formula, symmetry, theory, remark, formation energy [eV per atom]
LaGaAl, C2/m, r2SCAN, -, -0.63
FrPdS2, Cmcm, HSE06, -, -0.58
MgPb2Br5Cl, Cm, PBEsol, -, -1.26
Lu4S4TeSe, C2/m, r2SCAN, -, -2.17
Cd4HgSe2Te3, Imm2, r2SCAN, -, -0.56
Pd2Au2Zn, I4/mmm, optB88-vdW, -, -0.30
KMgSb, P63/mmc, HSE06, -, -0.56
Sr2SeTe, R-3m, LDA, doubtful: it includes the strain energy of another functional's geometry, -1.91
stannite Zn2CuInS4, I-42m, r2SCAN+D3(BJ)-ATM, -, -0.86
TiIrCu2, P4/nmm, MACE-MPA-0 (machine-learned potential), -, -0.33
WVGeSi3, Cm, r2SCAN, -, -0.25
Sc6Ni2RuIr3, C2/m, HSE06, -, -0.94
Ti2VMoN2, Imm2, HSE06, -, -0.99
Zr2CrMnFe2, C2/m, r2SCAN, doubtful, -0.08
AuAg5, P-62m, r2SCAN, -, -0.03
Ta3MnRh4, I4/mmm, HSE06, -, -0.59